Computed values

r2SCAN+rVV10 gives the band of the torsion of OH bonded to Si (one mode per cell) at the reacting site before the step O-MoCl4* + BEt3 → O-MoEtCl3* + BEt2Cl (earlier: MoCl5 binds at O-H and loses Cl as HCl) on α-cristobalite SiO2(101) with 4.9 single silanols per nm² (1.6 nm² cell) (remark: not checked against measurements) an absolute IR intensity A per cell (E-field perpendicular to the surface) of 2.3 km/mol.

PBEsol on HSE06 geometries predicts that Sc at the Hf position neighboring C at the O position in monoclinic hafnium dioxide (charge 0, spin 1/2, on the O site with 3 Hf at a mean 2.08 Å, about C1 symmetry, nucleus: C with 1 O at 1.39 Å, 2 Hf at 2.25 to 2.49 Å and 1 Sc at 2.29 Å, part of the defect and with the most spin) has a ¹³C Fermi contact term a of 47.6 MHz, a ¹³C anisotropic hyperfine parameter b (A∥ = a + 2b) of 53.7 MHz and a Voronoi spin population of the atom of 0.585 electrons.